Q: What does r²SCAN+U give for MnNbO3F (P2_1/m, #11)?
A: The E_form is -2.85 eV/atom.